DFT results

We ran r2SCAN meta-GGA on the (001) surface of Hf8C2O (space group C2/m) and found that its work function is 4.0 eV. When Co5Ga (001) (space group #12) is calculated with r2SCAN meta-GGA, the work function is 4.4 eV. We ran r2SCAN meta-GGA on GdPd3 (111) (space group #221) and found that its work function is 4.0 eV. When the (101) surface of WMoSi4 (space group P4/mmm) is calculated with r2SCAN meta-GGA, the work function is 5.1 eV. When Gd2Zn (001) (space group #139) is calculated with r2SCAN meta-GGA, the work function is 3.4 eV. When the (331) surface of Nb3V (space group Fm-3m) is calculated with r2SCAN meta-GGA, the work function is 4.1 eV. When the (201) surface of BaCu3Al2 (space group Cmmm) is calculated with r2SCAN meta-GGA, the work function is 3.0 eV. We ran r2SCAN meta-GGA on La3Pd4P4 (107) (space group #71) and found that its work function is 3.5 eV. We ran r2SCAN meta-GGA on Pd7In5 (221) (space group #12) and found that its work function is 4.6 eV. When La5Al9 (01-18) (space group #166) is calculated with r2SCAN meta-GGA, the work function is 2.9 eV. We ran r2SCAN meta-GGA on AgAsSe (100) (space group #62) and found that its work function is 4.7 eV. We ran r²SCAN+rVV10 on Y2Rh3Al (21-31) (space group #166) and found that its work function is 3.5 eV. When VNi (110) (space group #123) (no spin) is calculated with r2SCAN meta-GGA, the work function is 4.4 eV. When Ag8In3 (31-2) (space group #12) is calculated with r2SCAN meta-GGA, the work function is 4.5 eV. When SrAg2Bi2 (110) (space group #129) is calculated with r²SCAN+rVV10, the work function is 4.0 eV. When Sc5Pd2Ga5 (031) (space group #71) is calculated with DFT (PBEsol), the work function is 4.0 eV. We ran r2SCAN meta-GGA on NbRhGe (012) (space group #62) and found that its work function is 4.3 eV. When the (021) surface of HfGe2 (space group Cmcm) is calculated with r2SCAN meta-GGA, the work function is 4.7 eV. We ran r2SCAN meta-GGA on the (114) surface of Ti4WIr3 (space group I4/mmm) and found that its work function is 4.6 eV. We ran r2SCAN meta-GGA on the (100) surface of Zr11Os4 (space group Fm-3m) and found that its work function is 4.1 eV. We ran r2SCAN meta-GGA on CsAg (0001) (space group #166) and found that its work function is 1.9 eV. When FeNbSe3 (100) (space group #11) is calculated with r²SCAN+rVV10, the work function is 5.4 eV. When HfTiInN (01-11) (space group #164) is calculated with r2SCAN meta-GGA, the work function is 3.9 eV. We ran r2SCAN meta-GGA on Mn3As2 (100) (space group #12) and found that its work function is 4.4 eV.